Calculated properties

HSE06 ΔSCF on r2SCAN+rVV10 geometries predicts that a Cl atom (bonded to 2 Hf of the surface) of reacted Si2Cl6 (split into Cl5FSi2 (with F from the slab, on Hf) and Cl (on Hf)) on a-HfO2 (6.7 F/nm²) (adsorbate coverage of 0.84 per nm²) (remark: its lab check passed, but had no case like this; one small patch, and a learned potential made the glass; the surface is metastable, as it has a lower form; other products may be lower) has a Cl 2p3/2 binding energy (referenced to the vacuum level of the adsorbate-free surface, calibrated to one measured line) of 204.61 eV.
PBEsol ΔSCF on r2SCAN+rVV10 geometries predicts that a Cl atom (bonded to Al of the surface) of the adsorbed product of the step BCl3 → BCl2* + Cl* on bare Al(111) slab (adsorbate coverage of 0.91 per nm²) (remark: its lab check passed, but had no case like this; the product may have lower forms) has a Cl 2p3/2 core-level binding energy (CLBE, Fermi-level reference, aligned to one measured peak) of 198.16 eV.
HSE06 ΔSCF on HSE06+D3(BJ) geometries predicts that an added Cl atom (bonded to 2 Hf at 2.47 to 2.64 Å with an angle of 92°; 0.9 Å into the amorphous HfO2 from the interface) at an O dangling bond (backed by two Hf) with Cl in place of the O (charge 0; 0.9 Å into the amorphous HfO2 from the interface) in a stack of monolayer WSe2 capped with amorphous HfO2 (remark: atoms' shifts narrowly missed their lab check; one small model of the interface) has a Cl 2p3/2 BE with respect to the VBM of monolayer WSe2 (calibrated to one measured peak) of 198.04 eV.
HSE06 ΔSCF on r2SCAN+rVV10 geometries predicts that a Cl atom (bonded to Al) of intact adsorbed AlMe2Cl on F-terminated Si(100)-(2×1) (one F per dimer atom) (adsorbate coverage of 0.85 per nm²) (remark: its lab check passed, but had no case like this; at best metastable, as a reacted form is lower) has a Cl 2p3/2 binding energy (referenced to the vacuum level of the adsorbate-free surface, calibrated to one measured line) of 204.37 eV.